CrMoBr2Cl4 [Fdd2] was studied in r2SCAN+U+rVV10, where its magnetic moment equals 0.75 μ_B/atom.
dibarium titanate [C2/m] was studied in DFT-r2SCAN, where its magnetic moment equals 0.00 μ_B/atom.
Within r2SCAN+rVV10, La2Os2Be5I (lanthanum osmium beryllium iodide) [P-3m1] is found to have a magnetic moment of 0.00 μ_B/atom.
Within DFT-PBE, SrO4 [I4/mmm] is found to have a magnetic moment of 0.40 μ_B/atom.
La2AgFeO6 (lanthanum silver iron oxide) [P21/c] was studied in r2SCAN+U, where its magnetic moment equals 0.30 μ_B/atom.
NaLu2AuTe4 (sodium lutetium gold telluride) [R3m] was studied in DFT-r2SCAN, where its magnetic moment equals 0.00 μ_B/atom.
Within DFT-PBE, La3Pu2Sb3 [P63/mcm] is found to have a magnetic moment of 1.75 μ_B/atom.
Within r2SCAN+rVV10, NdPb4Sb4 (neodymium lead antimonide) [P-3m1] (remark: 4f moments left out) is found to have a magnetic moment of 0.00 μ_B/atom.
Ni4O5 (nickel oxide) [P-3m1] was studied in DFT-r2SCAN, where its magnetic moment equals 0.00 μ_B/atom.
Within DFT-PBE, the Ta-W-Re compound Ta4WRe5 [R-3m] is found to have a magnetic moment of 0.00 μ_B/atom.
PaCl3F2 [C2/m] was studied in r2SCAN+rVV10, where its magnetic moment equals 0.00 μ_B/atom.
MnRhPtZn [P4mm] was studied in DFT-PBEsol, where its magnetic moment equals 0.00 μ_B/atom.
SrMg2FeH8 (strontium magnesium iron hydride) [P-3m1] was studied in DFT-PBE, where its magnetic moment equals 0.00 μ_B/atom.
La2Mg9Sb8 (lanthanum magnesium antimonide) [C2] was studied in r2SCAN+rVV10, where its magnetic moment equals 0.00 μ_B/atom.
iron monoselenide [I-4m2] was studied in r2SCAN+rVV10 (remark: the magnetic order is undecided), where its magnetic moment equals 0.00 μ_B/atom.
Within DFT-r2SCAN, γ-MnS [P63mc] is found to have a magnetic moment of 0.00 μ_B/atom.